{"formula": "GaAlSb2", "sg": "R3m", "case": "temperature: 300, carriers: holes, doping: 19", "xc": "phonons at Γ and the response to a field (r2SCAN+rVV10)", "static relative permittivity supplied to AMSET": 13.7, "effective polar optical phonon energy [meV]": 32}